Calculated properties

fluorinated m-HfO₂(001) with 7.6 bridging F/nm², surface F atom (bonded to 2 Hf, and to Zr of the adsorbate; 0.1 Å above the adsorbate-free surface's top heavy atom) beside intact adsorbed ZrCl4, coverage 0.95 per nm²
functional: HSE06 ΔSCF on r2SCAN+rVV10 geometries
remark: its lab check passed, but had no case like this; one of several forms of this termination; the surface is metastable, as it has a lower form
binding energy Eb of the fluorine 1s level with respect to the vacuum level of the surface without adsorbates (calibrated to one measured line): 691.19 eV

4H-silicon carbide, Mg-Cl pair (MgSi–ClC), 4H polytype, charge -1, on the C site with 4 Si at 1.88 to 1.90 Å and the Si site with 4 C at 1.88 to 1.89 Å
functional: r2SCAN
remark: such values missed their lab check; the frozen core may make Si's shifts 10 to 20% too large
initial-state contribution to the Si 2p XPS binding-energy shift from the pristine crystal, averaged over 2 atoms 2.8 Å from the defect centre: 0.71 eV
initial-state Si 2p core-level binding energy shift relative to the pristine crystal for an atom 3.1 Å from the defect center: -0.97 eV
initial-state contribution to the Si 2p XPS binding-energy shift from the pristine crystal, averaged over 2 atoms 3.2 Å from the defect centre: -0.63 eV
initial-state contribution to the Si 2p XPS binding-energy shift from the pristine crystal, averaged over 3 atoms 3.8 Å from the defect centre: -0.51 eV

polar orthorhombic HfO₂ whose cation sites are 3.12% La and 3.12% Y, with 1.56% of the O sites vacant to compensate, stress-free, one quasi-random Hf30LaYO63 cell, uniform polarization reversal with oxygen crossing the cation planes, through Pbcm
functional: HSE06 on r2SCAN+rVV10 geometries
calculated band-gap energy (at the transition state): 4.96 eV

SiH₃Cl* → SiH₃* + Cl* on Si-terminated CoSi₂(111) with 4.0 Cp nm⁻² preadsorbed, 1.49 nm² cell
functional: harmonic transition-state theory on optB88-vdW//rev-vdW-DF2
remark: the same calculation in rev-vdW-DF2 missed its lab check on clean surfaces' barriers; the layer has a lower arrangement that the search missed; a structure isn't fully relaxed; a lower path, on which other bonds change too, may exist; the barrier may be too low, as DFT didn't follow the whole path
log10 of the rate constant of the forward reaction in s⁻¹ at 200 °C: -4.0
log10 of the rate constant of the forward reaction in s⁻¹ at 300 °C: -0.9
log10 of the rate constant of the forward reaction in s⁻¹ at 400 °C: 1.2
log10 γ (reaction probability per gas-phase collision with the surface, no blocking by the layer, 300 °C): -12.4

MFM capacitor at V = 0 (film: Pca21 Hf₀.₅Zr₀.₅O₂ (001), both electrodes: TiN (111) with N termination), 10 cation planes thick, ordered alloy, rock-salt TiN strained to fit the film, abrupt single-domain model, polarization counted from cubic fluorite
functional: LDA on r2SCAN+rVV10 geometries
remark: the same calculation in HSE06 missed its lab check; an electrode reconstructed
EC − EF at the interface that the polarisation points away from: 2.28 eV
φBn at the interface where P points from the film into the electrode: 3.81 eV
φBp at the interface where P points from the electrode into the film: 1.72 eV
Φp (P pointing toward the interface): 0.20 eV

c-indium(III) oxide, Se dopant on an O site (SeO), net spin 1 μB at charge +1 and 0 μB at charge 0
functional: HSE06
remark: one charge is never the lowest (negative U)
(+1/0) defect level above the top of the valence band: 1.37 eV
donor ionization energy (+1/0): 1.23 eV

the reaction CH2CC* → CHCC* + H* on Al-terminated NiAl(100)
functional: harmonic transition-state theory on r2SCAN+rVV10//rev-vdW-DF2
remark: the same calculation in rev-vdW-DF2 missed its lab check on barriers
log10 of the rate constant of the forward reaction in s⁻¹ at 200 °C: -1.5
log10 of the rate constant of the forward reaction in s⁻¹ at 300 °C: 1.2
log10 of the rate constant of the forward reaction in s⁻¹ at 400 °C: 3.1
lg(k_rev/s⁻¹) at 300 °C, site-normalised, unit coverages: -1.1

Mg3CdTe4 in P-43m, Re on Mg's site, an ordered alloy
functional: DD-RSH-CAM
emission FWHM at 300 K for electron capture in charge state +1: 0.36 eV

LaF₃(0001) slab, ligand transfer F* + Al(CH3)3 → CH3* + AlF(CH3)2, which hands CH3 to a top La atom (originally bonded to 9 F; already with 1 CH3 in place of as many F), 1.33 nm² cell
functional: r2SCAN+rVV10
remark: not checked against measurements
adsorption energy of the unreacted molecule (negative = exothermic): -1.54 eV
reaction energy before product desorption, relative to the separated reactants: -0.26 eV

amorphous In-Ga-O with In:Ga = 1:2, O atom (bonded to 1 In and 2 Ga; 3.57 Å from the defect) at interstitial H (charge +1; as a hydroxyl; nearest metals Ga at 2.3 Å, Ga at 2.4 Å, In at 2.5 Å, Ga at 3.0 Å and In at 3.0 Å)
functional: HSE06 on r2SCAN geometries
remark: such values missed their lab check; a learned potential made the glass
nuclear quadrupole coupling constant C_Q of ¹⁷O: 5.94 MHz

the reaction cyclo[CCCHCHCHCH]* → cyclo[CCCCHCHCH]* + H* on Si-terminated tetragonal WSi2(112) precovered with 14.5 Si per nm², 1.24 nm² cell
functional: harmonic transition-state theory on RPBE//rev-vdW-DF2
remark: the surface itself rearranges; the layer rearranges into a lower form than its reference; the barrier may be far too high, as the path may not begin at the reactant's lowest pose; the search may have missed a lower arrangement of the layer
lg(k_rev/s⁻¹) at 300 °C, site-normalised, unit coverages: -4.2

o-ZrO₂ (Pca2₁, polar) with 1.56% of O sites vacant and uncompensated, (111) film at 0% biaxial strain, Zr32O63 cell, uniform polarization reversal through the tetragonal structure
functional: LDA
remark: the same calculation in r2SCAN+rVV10 missed its lab check; real films switch at far lower fields
Ec,int from the path's maximum slope, forward direction: 11.1 MV/cm
intrinsic coercive field from max. dE/dP along the path, backward switching: 11.5 MV/cm

W-site B in amorphous Ta₄₀W₃₅Si₂₅, mean over sites
functional: r2SCAN
remark: a learned potential made the glass
QB(B): -1.27 e
atomic volume of B from Bader analysis: 11.7 Å³
magnetic moment of the boron atom, m(B): 0 Bohr magnetons
distance between B and the closest atom: 2.24 angstrom

interstitial C near the interface of amorphous Al2O3 on amorphous InGaZn4O7, 1.8 Å into the amorphous InGaZn4O7 from interface 1, bonded to 3 O at charge +4, bonded to 1 O + 2 Zn at charge 0
functional: HSE06
remark: one site in one model; one charge is only metastable; not converged with the cell's size; its depth differs with its charge; this method missed its lab check
thermodynamic charge-state transition energy (+2/+1) measured from the valence band top of amorphous InGaZn₄O₇: 4.03 eV
depth of the (+2/+1) defect level below the conduction band edge of amorphous InGaZn₄O₇: -1.56 eV
thermodynamic charge-state transition energy (+2/+1) measured from the valence band top of amorphous Al₂O₃: 3.83 eV
depth of the (+2/+1) defect level below the conduction band edge of amorphous Al₂O₃: 1.61 eV

the reactant complex of the gas-phase protolysis Ir(CH2CHCHCH2)Cp + HCOOH → Ir(CH2CHCHCH2)(HCOO) + CpH, singlet
functional: PW6B95-D3(BJ)//ωB97X-D3(BJ)
remark: not checked against measurements
ΔH_298 with respect to the isolated reactants: -37.3 kJ mol⁻¹

interstitial W atom in amorphous hydrogenated silicon carbonitride, a-SiCN:H, containing 39 at.% H, charge 0, mean over cells' lowest sites
functional: r2SCAN+rVV10 on r2SCAN geometries
remark: not checked against measurements; the glass is a bond-switching model; the glass settled further in some cells
insertion energy relative to bulk W: 3.43 eV
solution energy referenced to the isolated W atom: -4.93 eV

monoclinic (P21/c) Hf0.5Zr0.5O2 with Ba on 6.25% of the cation sites and Ta on 12.5% of the cation sites, stress-free, one quasi-random Hf13Zr13Ta4Ba2O64 cell
functional: r2SCAN+rVV10
remark: the monoclinic phase is strongly distorted
average Bader charge of O: -1.33 e

amorphous In-Ga-Zn oxide (In:Ga:Zn = 3:1:2), O atom (bonded to 2 In and 2 Zn; 3.10 Å from the defect) at two interstitial H from a split H2 (charge 0; as one H on metal and a hydroxyl; the metals nearest to either H are Zn at 1.6 Å, Zn at 1.9 Å, Ga at 2.3 Å, Zn at 2.5 Å and In at 2.7 Å)
functional: r2SCAN
remark: not checked against measurements; a learned potential made the glass; includes a lasting rearrangement of the glass; with the core hole its sign may differ
initial-state O 1s core-level binding energy shift relative to the O average in the defect-free film: 0.37 eV
initial-state O 1s core-level binding energy shift relative to the same atom in the defect-free structure: 0.04 eV

gaseous InCl(NMe3), name: chloro(trimethylamine)indium
functional: G0W0@ωB97X-D3(BJ)//ωB97X-D3(BJ)
remark: not checked against measurements
ionisation energy of occupied level 8, counted from the highest, degenerate levels grouped: 14.7 eV
ionisation energy of occupied level 9, counted from the highest, degenerate levels grouped: 16.7 eV
ionisation energy of occupied level 10, counted from the highest, degenerate levels grouped: 17.0 eV
ionisation energy of occupied level 11, counted from the highest, degenerate levels grouped: 20.4 eV
ionisation energy of occupied level 12, counted from the highest, degenerate levels grouped: 22.7 eV
ionisation energy of occupied level 13, counted from the highest, degenerate levels grouped: 23.7 eV

β-gallium(III) oxide in C2/m, Mo dopant on a Ga site (MoGa), charge +1, spin 1, on the Ga site with 6 O at a mean 2.00 Å, about C1 symmetry, nucleus: Ga with 6 O at 1.92 to 2.08 Å, 3.09 Å from the atom with the most spin
functional: PBEsol on HSE06 geometries
remark: the isotropic part lacks core polarization
⁶⁹Ga isotropic hyperfine coupling: 120 MHz
anisotropic part (A∥ − a_iso)/2 of the ⁶⁹Ga hyperfine interaction: 1.81 MHz

2% biaxially compressed free-standing ML 2H-MoS₂ containing one W_Mo defect
functional: HSE06
remark: a lower bound, as the guest's own compounds aren't counted; not checked against measurements
formation energy at q = 0 under molybdenum-rich conditions with body-centered cubic tungsten as the W source: 0.18 eV
formation energy at q = 0 under sulfur-rich conditions with body-centered cubic tungsten as the W source: -2.70 eV

AlP (space group F-43m) doped with 3.8×10²⁰ cm⁻³ C occupying 1.56% of the Al sublattice, periodic array of neutral dopants, at the undoped r2SCAN lattice, no spin-orbit coupling
functional: r2SCAN
remark: not checked against measurements
conduction band velocity normalized to the undoped band's at the level one electron per dopant would reach (corrected for the dopant array's band folding): 0.92
spectral weight retained by the unfolded CB at the energy that one electron per dopant would fill it to: 84 %
C character of the conduction band at the Fermi level corresponding to one electron per dopant: 4.9 %
projection of the pristine host conduction band onto the atom the dopant replaces, at the Fermi energy assuming one electron per dopant: 0.8 %

magnesium aluminum oxide spinel in Fd-3m, Nb dopant on a Mg site (NbMg)
functional: HSE06
nearest-neighbour Nb–O distance, charge state +3: 1.83 angstrom
Nb off-site displacement, q = +3: 0.00 angstrom
nearest-neighbour Nb–O distance, charge state +2: 1.91 angstrom
Nb off-site displacement, q = +2: 0.01 angstrom
nearest-neighbour Nb–O distance, charge state +1: 2.00 angstrom
Nb off-site displacement, q = +1: 0.01 angstrom

association complex formed by MoBr₄ and SiH(CH₃)₃ in the gas phase before they exchange ligands to yield MoHBr₃ and SiBr(CH₃)₃, triplet
functional: ωB97X-D3(BJ)
entropy change from the isolated reactants at 298 K and 1 bar: -147.4 J/(mol K)
d(Mo–Si) of the additional bond between the reactants: 3.32 angstrom
order of the additional molybdenum-silicon bond between the two reacting species from Mayer analysis: 0.14
Hirshfeld fragment charge (first reactant): -0.11 e
net spin population on the first reactant fragment: 1.98